Simulation summary

amorphous HfO2 surface with an OH density of 6.7 nm⁻², reaction CoCp(CO)2 → Co(C5H5)(CO)* + CO (CoCp(CO)2 = dicarbonyl(cyclopentadienyl)cobalt), at a gas pressure of 10 Pa, in a 1.19 nm² simulation cell; transition-state theory on r2SCAN+rVV10 (remark: this method missed its lab check on sticking probabilities; a higher saddle may lie on the way; one patch of a glass that a learned potential made; other bonds change too; the saddle may be that of another motion); log10 of the site-normalized net reaction rate in s⁻¹ at 150 °C, with competing channels neglected: -8.1; log10 of the site-normalized net reaction rate in s⁻¹ at 250 °C, with competing channels neglected: -6.7; log10 of the site-normalized net reaction rate in s⁻¹ at 350 °C, with competing channels neglected: -5.7; log10 of the site-normalized net reaction rate in s⁻¹ at 450 °C, with competing channels neglected: -5.0
amorphous SiO2 surface with an OH density of 4.1 nm⁻², reaction O-H* + Y(MeCp)3 → O-Y(MeCp)2* + MeCpH (Y(MeCp)3 = tris(methylcyclopentadienyl)yttrium), at a gas pressure of 10 Pa, in a 1.45 nm² simulation cell; transition-state theory on optB88-vdW//r2SCAN+rVV10 (remark: r2SCAN+rVV10 missed its lab check on sticking probabilities; one patch of a glass that a learned potential made; the slab has a lower form); log10 of the site-normalized net reaction rate in s⁻¹ at 150 °C, with competing channels neglected: 4.2; log10 of the site-normalized net reaction rate in s⁻¹ at 250 °C, with competing channels neglected: 4.1; log10 of the site-normalized net reaction rate in s⁻¹ at 350 °C, with competing channels neglected: 4.1; log10 of the site-normalized net reaction rate in s⁻¹ at 450 °C, with competing channels neglected: 4.0